compound & space group & case & theory & result \\
\hline
A15 PtV$_3$ & - & iron-for-platinum substitution, 1 in 8 & AM05 & D(E) averaged from about 0.4 eV below to about 0.4 eV above E$_F$ 1.207 states/eV per atom \\
ordered RuCl₂.₅I₀.₅ & Amm2, #38 & - & DFT (LDA) & D(E) averaged from about 0.4 eV below to about 0.4 eV above E$_F$ 0.734 states/eV per atom \\
Al$_9$FeMg$_3$Si$_5$ & P31m & bismuth-for-silicon substitution (site 2 of 2), 1 in 15 & rMGGAC & D(E) averaged from about 0.4 eV below to about 0.4 eV above E$_F$ 0.184 states/eV per atom \\
NbNiZr$_7$ & Fmm2 & - & r2SCAN+rVV10 & D(E) averaged from about 0.4 eV below to about 0.4 eV above E$_F$ 1.347 states/eV per atom \\
C$_3$N$_4$Zr$_7$ & Cm & neutral zirconium vacancy defect (site 1 of 7), 42-atom cell & r2SCAN+D3(BJ) & D(E) averaged from about 0.4 eV below to about 0.4 eV above E$_F$ 0.235 states/eV per atom \\
ordered Hf$_{1.5}$Ti$_{0.5}$BiP & P3m1 & germanium-for-bismuth substitution (next to 6 Hf), 1 in 8 & r2SCAN+SOC & D(E) averaged from about 0.4 eV below to about 0.4 eV above E$_F$ 0.409 states/eV per atom \\
Bi$_4$Ti & C2/c & - & DFT-HSE06 & D(E) averaged from about 0.4 eV below to about 0.4 eV above E$_F$ 0.503 states/eV per atom \\
Zr15TaAu4C8As4 & P3m1 & - & DFT-r2SCAN & D(E) averaged from about 0.4 eV below to about 0.4 eV above E$_F$ 0.489 states/eV per atom \\
Hf$_3$O$_{11}$Sr$_4$Ti & Pm & - & DFT-PBEsol & D(E) averaged from about 0.4 eV below to about 0.4 eV above E$_F$ 0.238 states/eV per atom; ΔH$_{mix}$ relative to Sr$_4$Ti$_4$O$_{11}$ (Pmm2) and Sr$_4$Hf$_4$O$_{11}$ (Pmm2) 7.689 meV/atom \\
Rh$_2$RuZr$_3$ & P4/mmm & - & OFR2 & D(E) averaged from about 0.4 eV below to about 0.4 eV above E$_F$ 0.802 states/eV per atom \\
Pd5AuAl6 & P2/m & - & DFT-HSE06 & D(E) averaged from about 0.4 eV below to about 0.4 eV above E$_F$ 0.242 states/eV per atom \\
Al$_2$IrLa & R3m & - & rev-vdW-DF2 & D(E) averaged from about 0.4 eV below to about 0.4 eV above E$_F$ 0.686 states/eV per atom \\
Nb2Sn2S7Se & P3m1 & Bi substituting for Nb (next to 3 S and 3 Se), 1 in 6 & r2SCAN+D3(BJ) & D(E) averaged from about 0.4 eV below to about 0.4 eV above E$_F$ 0.342 states/eV per atom \\
Mo$_4$NbSSe$_9$ & Cm & - & mTASK & D(E) averaged from about 0.4 eV below to about 0.4 eV above E$_F$ 0.308 states/eV per atom \\
PdPt$_3$Se$_8$ & R$\bar{3}$m & - & rev-vdW-DF2 & D(E) averaged from about 0.4 eV below to about 0.4 eV above E$_F$ 0.196 states/eV per atom \\
GaMg$_{14}$Sn & P4/mmm & neutral gallium antisite on the magnesium site (site 4 of 5), 32-atom cell & r2SCAN-L & D(E) averaged from about 0.4 eV below to about 0.4 eV above E$_F$ 0.409 states/eV per atom \\